First-principles data

compound & space group & case & functional & remark & result \\
\hline
cubic TiGe & #216 & keeping the SnGe lattice & HSE06 & - & calculated band gap 0.9 eV \\
BaSrZrTiO6 & Pmm2 & +1.5% biaxial strain in the (001) plane & HSEsol & - & calculated smallest direct gap 4.176 eV \\
CsRbMnHgF6 & I-4m2 & - & HSEsol & - & largest spin moment on one atom 3.047 μB \\
B31 NiSi & - & +2% (001) biaxial strain & GFN1-xTB (tight binding) & doubtful: it relaxed to a cell whose proportions differ from the given one's by over 8% & energy relative to the unstrained cell 3.323 meV/atom; mean in-plane stress, positive in tension 2.267 GPa \\
tetragonal Sc$_3$Si$_2$N$_3$O$_4$ & #119 & - & r²SCAN & - & calculated band gap 1.8 eV \\
monoclinic Ga$_3$AsP$_2$O$_{12}$ & #5 & +0.8% (001) biaxial strain & r²SCAN & - & lattice constant a 8.705 Å; lattice constant b 4.932 Å; lattice constant c 11.17 Å; density 3.725 g/cm³; mean distance to the nearest neighbour 1.624 Å; shortest distance from O to its first shell of neighbours 1.528 Å \\
TiVS$_4$ & - & sheet & PBE & - & net magnetic moment 0.2 μB/atom \\
orthorhombic ZrGe$_2$SiO$_8$ & #35 & - & revPBE & doubtful: it includes the strain energy of another functional's geometry & formation energy -2.0 eV/atom \\